Formula & Case & Theory & Remark & Result \\
\hline
a-InGaZnO4 obtained at a quenching rate of 3 K ps⁻¹ & Ga atom (bonded to 5 O; 3.71 Å from the defect) at an O vacancy (charge +2; the missing O was bonded to 2 Ga and 1 Zn; nearest metals Ga at 1.9 Å, Ga at 2.0 Å, Zn at 2.7 Å, Zn at 2.8 Å and Zn at 3.2 Å) & HSE06 on r2SCAN geometries & such values missed their lab check; a learned potential made the glass; the sign means little, as η is near 1 & C_Q (e²qQ/h) of ⁷¹Ga 16.1 MHz \\
amorphous Ga-Zn oxide (Ga:Zn = 1:1) & Zn atom (neighbours O at 1.91, 2.00, 2.05 and 2.16 Å; H at 1.76 Å; nearest metal Zn at 2.88 Å; 1.76 Å from the defect) at interstitial H (charge 0; as H on metal; nearest metals Zn at 1.8 Å, Zn at 1.9 Å, Ga at 2.5 Å, Ga at 3.2 Å and Zn at 3.5 Å) & HSE06 on r2SCAN geometries & a learned potential made the glass; the structure isn't a minimum in HSE06; the isotropic part lacks core polarization; this form is never the stable one in HSE06 & isotropic ⁶⁷Zn hyperfine coupling constant -37.4 MHz; ⁶⁷Zn hyperfine coupling A_xx (smallest-magnitude principal value) -22.7 MHz; principal ⁶⁷Zn HFCC (middle in magnitude) -37.7 MHz; principal ⁶⁷Zn HFCC (largest in magnitude) -52.0 MHz \\